{"compound": "Pt3Si4", "space_group": "No. 62", "method": "DFT-r2SCAN", "RMS Fermi velocity v_F,rms [10⁵ m/s]": 5.81, "ω_p,a [eV]": 2.81, "plasma frequency for light polarized along b [eV]": 4.30, "c-axis plasma energy ħω_p [eV]": 3.07}
{"compound": "LiGa2F6", "space_group": "No. 136", "method": "DFT-r2SCAN", "RMS Fermi velocity v_F,rms [10⁵ m/s]": 5.28, "ω_p,a [eV]": 3.18, "plasma frequency for light polarized along b [eV]": 3.18, "c-axis plasma energy ħω_p [eV]": 2.42}
{"compound": "Ni5Te4", "space_group": "No. 25", "method": "DFT-r2SCAN", "RMS Fermi velocity v_F,rms [10⁵ m/s]": 3.48, "ω_p,a [eV]": 3.69, "plasma frequency for light polarized along b [eV]": 2.75, "c-axis plasma energy ħω_p [eV]": 2.23}
{"compound": "LiCuSi", "space_group": "No. 194", "method": "DFT-r2SCAN", "RMS Fermi velocity v_F,rms [10⁵ m/s]": 9.60, "ω_p,a [eV]": 6.15, "plasma frequency for light polarized along b [eV]": 6.15, "c-axis plasma energy ħω_p [eV]": 7.80}
{"compound": "ScAg3", "space_group": "No. 139", "method": "DFT-r2SCAN", "RMS Fermi velocity v_F,rms [10⁵ m/s]": 6.07, "ω_p,a [eV]": 5.13, "plasma frequency for light polarized along b [eV]": 5.13, "c-axis plasma energy ħω_p [eV]": 3.44}
{"compound": "ZrTi2", "space_group": "No. 191", "method": "DFT-r2SCAN", "RMS Fermi velocity v_F,rms [10⁵ m/s]": 2.50, "ω_p,a [eV]": 2.61, "plasma frequency for light polarized along b [eV]": 2.61, "c-axis plasma energy ħω_p [eV]": 2.68}
{"compound": "ZrV2", "space_group": "No. 141", "method": "DFT-r2SCAN", "RMS Fermi velocity v_F,rms [10⁵ m/s]": 1.22, "ω_p,a [eV]": 1.10, "plasma frequency for light polarized along b [eV]": 1.10, "c-axis plasma energy ħω_p [eV]": 1.77}
{"compound": "YScTe2", "space_group": "No. 51", "method": "DFT-r2SCAN", "RMS Fermi velocity v_F,rms [10⁵ m/s]": 3.71, "ω_p,a [eV]": 3.53, "plasma frequency for light polarized along b [eV]": 2.52, "c-axis plasma energy ħω_p [eV]": 2.70}
{"compound": "ordered Hf0.75Ti0.25", "space_group": "No. 187", "method": "DFT-r2SCAN", "RMS Fermi velocity v_F,rms [10⁵ m/s]": 3.00, "ω_p,a [eV]": 2.76, "plasma frequency for light polarized along b [eV]": 2.76, "c-axis plasma energy ħω_p [eV]": 2.86}
{"compound": "Bi2Te", "space_group": "No. 164", "method": "DFT-r2SCAN", "RMS Fermi velocity v_F,rms [10⁵ m/s]": 14.84, "ω_p,a [eV]": 10.01, "plasma frequency for light polarized along b [eV]": 10.01, "c-axis plasma energy ħω_p [eV]": 10.42}
{"compound": "ordered Hf0.5Ti0.5N", "space_group": "No. 166", "method": "DFT-r2SCAN", "RMS Fermi velocity v_F,rms [10⁵ m/s]": 7.12, "ω_p,a [eV]": 7.31, "plasma frequency for light polarized along b [eV]": 7.31, "c-axis plasma energy ħω_p [eV]": 6.27}
{"compound": "Ba2MgTaO6", "space_group": "No. 225", "method": "DFT-r2SCAN", "RMS Fermi velocity v_F,rms [10⁵ m/s]": 1.90, "ω_p,a [eV]": 1.81, "plasma frequency for light polarized along b [eV]": 1.81, "c-axis plasma energy ħω_p [eV]": 1.81}
{"compound": "Lu3ZrN4", "space_group": "No. 65", "method": "DFT-r2SCAN", "RMS Fermi velocity v_F,rms [10⁵ m/s]": 9.42, "ω_p,a [eV]": 5.11, "plasma frequency for light polarized along b [eV]": 4.88, "c-axis plasma energy ħω_p [eV]": 5.15}
{"compound": "D0a Cu3Al", "method": "DFT-r2SCAN", "RMS Fermi velocity v_F,rms [10⁵ m/s]": 9.85, "ω_p,a [eV]": 8.94, "plasma frequency for light polarized along b [eV]": 7.36, "c-axis plasma energy ħω_p [eV]": 7.75}
{"compound": "Ca4Zn2Te3", "space_group": "No. 164", "method": "DFT-r2SCAN", "RMS Fermi velocity v_F,rms [10⁵ m/s]": 4.00, "ω_p,a [eV]": 2.68, "plasma frequency for light polarized along b [eV]": 2.68, "c-axis plasma energy ħω_p [eV]": 0.73}
{"compound": "AuGe", "space_group": "No. 63", "method": "DFT-r2SCAN", "RMS Fermi velocity v_F,rms [10⁵ m/s]": 9.61, "ω_p,a [eV]": 7.11, "plasma frequency for light polarized along b [eV]": 6.42, "c-axis plasma energy ħω_p [eV]": 5.73}